Simulation summary

PBEsol predicts that the (101) surface of PtAl4Ge (space group P4/mmm) (10.3 Å film) has a surface energy of 1.0 J/m².